Computed values

With r2SCAN, we obtain for RbB₄N₄ (P-6m2) a least plasma energy over polarisations of 1.07 eV, a ratio of the second-greatest to the greatest of the three principal plasma energies of 1, a share of sunlight that a flat surface absorbs of 61 %, a transmittance of daylight through a film 200 nm thick of 17 %, a plasmonic quality −ε1/ε2 at 555 nm of 0.00 and a reflectance at 555 nm of 15 %.
Calculations on Zr₃OS₅ (Cm) with r2SCAN+rVV10 yield a shear modulus of 24 GPa and a Young's modulus of 59 GPa.
Calculations on SmMoO₃ (Cmcm) with r2SCAN+U yield a volume of 12 Å³/atom.
Calculations on dicalcium plumbide (Ca₂Pb) (Pnma) with r2SCAN with spin-orbit coupling yield an inversion energy by r2SCAN (negative if inverted) of 0.49 eV.
With r2SCAN+U with the gap of HSE06, with independent particles, we obtain for nickel metavanadate (NiV₂O₆) (C2/m) a film's extinction coefficient k at 193 nm of 1.18 and a film's refractive index n at 193 nm of 2.21.
Calculations on lithium oxide (Li₂O) (P4₂/mnm) (element: O) with harmonic phonons in HSE06 (as a correction to r2SCAN's) yield a root-mean-square displacement of O along one axis at 0 K by HSE06 of 0.059 Å and a root-mean-square displacement of O along one axis at 298 K by HSE06 of 0.088 Å.
Calculations on BaSr₃Sc₂Ga₂O₁₀ (P2₁) with HSE06 yield a lattice thermal conductivity along a at 300 K by the Boltzmann equation in HSE06 of 2.52 W/(m K), a lattice thermal conductivity along b at 300 K by the Boltzmann equation in HSE06 of 2.59 W/(m K), a lattice thermal conductivity along c at 300 K by the Boltzmann equation in HSE06 of 2.08 W/(m K), a free path beyond which half of the heat is carried at 300 K by the Boltzmann equation in HSE06 of 31.4 nm, a mean lattice thermal conductivity with one isotope of each element at 300 K by the Boltzmann equation in HSE06 of 2.40 W/(m K) and a share of the heat-carrying phonons' scattering that is by four-phonon collisions at 300 K by the Boltzmann equation in HSE06 of 9.2 %.
Calculations on MgZnSe₂ (Pmn2₁) with G₀W₀@r2SCAN (with r2SCAN's spin-orbit coupling added) yield a calculated least direct gap by G0W0 with spin-orbit coupling of 3.43 eV and a calculated excess of the least direct gap over the band gap by G0W0 with spin-orbit coupling of 0.00 eV.